Within MACE-MPA-0 (machine-learned potential), BaSrCu2Si2 (P-3m1) is found to have a lowest zone-center optical phonon frequency (negative if imaginary) of 70.17 cm-1. Ca2Ag3 (Immm) was studied in GGA-PBEsol, where its lowest zone-center optical phonon frequency (negative if imaginary) equals 48.51 cm-1, its electron-phonon interaction constant lambda equals 0.247 and its mean free path of electrons at 300 K equals 13.19 nm. Cs2PdSe2 (Immm) was studied in PET-OMAD-S (machine-learned potential), where its lowest zone-center optical phonon frequency (negative if imaginary) equals 47.45 cm-1. Within GGA-PBEsol, Mg3SSe2 (Immm) (at 10 GPa) is found to have a lowest zone-center optical phonon frequency (negative if imaginary) of 114.8 cm-1, an average lattice thermal conductivity at 300 K of 16.40 W m⁻¹ K⁻¹ and a Tr(κ_L)/3 at 300 K with zero isotopic mass variance of 17.10 W m⁻¹ K⁻¹. EuAgSeF (P4/nmm) was studied in HSE, where its lowest zone-center optical phonon frequency (negative if imaginary) equals 44.65 cm-1. LaCuSn (P6_3mc) was studied in PET-MAD-S 1.6 (machine-learned potential) (remark: doubtful: it relaxed to a cell whose proportions differ from the given one's by over 8%), where its lowest zone-center optical phonon frequency (negative if imaginary) equals 31.35 cm-1. Within GGA-PBEsol, PtNi3Al4 (Cmmm) is found to have a lowest zone-center optical phonon frequency (negative if imaginary) of 95.65 cm-1, an electron-phonon interaction constant lambda of 0.370 and a mean free path of electrons at 300 K of 12.94 nm. SnGe3Se3Te (Pm) (-2.4% (001) biaxial strain) was studied in rVV10, where its lowest zone-center optical phonon frequency (negative if imaginary) equals 26.24 cm-1.